Computed values

According to transition-state theory on optB88-vdW//r2SCAN+rVV10, the reaction SiH2I2 → SiH2I* + I* at a full inhibitor layer of aniline (bound by aniline → C6H6N* + ½ H2; 4.5 per nm²) on bare TiN(100) slab (1.78 nm² cell, gas at 10 Pa) (remark: not checked against measurements; from a constrained structure, not a true saddle; the product can fall back, so it assumes a further step that takes 1 s; the top may be a constrained point on the way into the layer; with estimated vibrations) has a log10 of the site-normalized net reaction rate in s⁻¹ at 250 °C, with competing channels neglected of -16.9, a log10 of the site-normalized net reaction rate in s⁻¹ at 400 °C, with competing channels neglected of -16.0 and a log10 of the site-normalized net reaction rate in s⁻¹ at 550 °C, with competing channels neglected of -15.4. At the transition-state theory on HSE06-D3(BJ)//r2SCAN+rVV10 level, the reaction O-H* + MoCl5 → O-MoCl4* + HCl at a full inhibitor layer of butyl(dimethylamino)dimethylsilane (bound by SiMe2(nBu)(NMe2) + H* → SiC6H15* + C2H7N; 2.7 per nm²) on amorphous Al2O3 surface bearing 7.2 OH groups per nm² (1.11 nm² cell, gas at 10 Pa) (remark: not checked against measurements; a higher saddle may lie on the way; from a constrained structure, not a true saddle; one patch of a glass that a learned potential made; the slab has a lower form; with estimated vibrations) shows a log10 of the site-normalized net reaction rate in s⁻¹ at 250 °C, with competing channels neglected of -27.1, a log10 of the site-normalized net reaction rate in s⁻¹ at 400 °C, with competing channels neglected of -21.6 and a log10 of the site-normalized net reaction rate in s⁻¹ at 550 °C, with competing channels neglected of -18.1. According to transition-state theory on rev-vdW-DF2//r2SCAN+rVV10, the reaction MoO2Cl2 → MoO2Cl2* (in which the surface's O-Si bond parts) at a full inhibitor layer of aniline (bound by aniline → C6H6N* + H*; 1.4 per nm²) on a-SiO2 in the dried state (surface concentration of free OH: 1.4/nm²) with Si sites that are strained and exposed (1.45 nm² cell, gas at 10 Pa) (remark: not checked against measurements; one patch of a glass that a learned potential made; the product can fall back, so it assumes a further step that takes 1 s; the slab has a lower form; with estimated vibrations) has a log10 of the site-normalized net reaction rate in s⁻¹ at 250 °C, with competing channels neglected of -5.5, a log10 of the site-normalized net reaction rate in s⁻¹ at 400 °C, with competing channels neglected of -7.5 and a log10 of the site-normalized net reaction rate in s⁻¹ at 550 °C, with competing channels neglected of -8.7. According to transition-state theory on optB88-vdW//r2SCAN+rVV10, the reaction Mo(NMe2)4 → Mo(NMe2)3* + NMe2* (Mo(NMe2)4 = tetrakis(dimethylamido)molybdenum) at a full inhibitor layer of acetylacetone (enol) (bound by Hacac → C5H7O2* + ½ H2; 2.7 per nm²) on bare W(110) surface (1.48 nm² cell, gas at 10 Pa) (remark: not checked against measurements; a structure isn't fully relaxed; from a constrained structure, not a true saddle; its electronic state is in doubt; the final products' energy is unknown; the inhibitors move aside, over an unknown barrier; with estimated vibrations) has a log10 of the site-normalized net reaction rate in s⁻¹ at 150 °C, with competing channels neglected of -64.4, a log10 of the site-normalized net reaction rate in s⁻¹ at 250 °C, with competing channels neglected of -53.3 and a log10 of the site-normalized net reaction rate in s⁻¹ at 350 °C, with competing channels neglected of -45.7.